First-principles data

compound	symmetry	system	observed	functional	remark	net spin moment [μB per atom]
rhombohedral ErOF	R-3m, no. 166	-	-	LDA	-	1.0
cubic Co2AlSi	Fm-3m, no. 225	ferromagnetic order	-	HSE06	-	0.3
tetragonal CoPtAg2Al4	P4mm, no. 99	-	-	r²SCAN	doubtful: the run may have ended in a false, metastable or unconverged electronic or spin state	0.0
orthorhombic FePt2Pd	Pmmm, no. 47	-	-	WC	-	0.9
rhombohedral Ti4MnSe8	R-3m, no. 166	-	-	PBEsol	-	0.4
Cu3Au-type Ni3Pt	-	-	saturation moment per atom = 0.415 μB (Cu3Au type, 0 K, ordered state)	r²SCAN	-	0.7
hexagonal Cr2InC	P63/mmc, no. 194	same cell size and shape as V2InC	-	r²SCAN	-	1.1
tetragonal Ta2W2Co	I4/mmm, no. 139	-	-	optB88-vdW	not the ground state	0.1